1. Mg2Co5AlB2 [P4/mbm]: DFT-r2SCAN Fermi-level density of states 0.40 per eV per atom